At the hybrid DFT (HSE06) level, a (001) slab of monoclinic Pb2RuBiO6 [P2_1/c] (4.2 Å slab) (remark: not the ground state) shows an E_vac − E_VBM of 4.72 eV.